Si: silicon with 3 B added and 1 Si removed, in charge state −1, structure 093d38
functional: PBEsol
energy from the start: -0.11 eV